Computed values

Calculations on In2NSb (space group P-4m2) with DFT (PBE) (remark: doubtful) yield an electronic density of states near the Fermi level (within about 0.2 eV) of 0.425 states/eV per atom and an average electron speed at the Fermi level of 5.403 10⁵ m/s. With LDA+SOC, we obtain for AlNbRu6 (space group P4/mmm) an electronic density of states near the Fermi level (within about 0.2 eV) of 1.314 states/eV per atom. With DFT (PBE), we obtain for B1 LaAs (-0.5% biaxial strain in the (110) plane) (remark: doubtful) an electronic density of states near the Fermi level (within about 0.2 eV) of 0.092 states/eV per atom. With DFT (r2SCAN), we obtain for BaCaVO4 (space group I4mm) an electronic density of states near the Fermi level (within about 0.2 eV) of 0.354 states/eV per atom, a degree of spin polarisation around E_F of 94.37 % and a largest single-site spin moment (m_max) of 0.973 μB.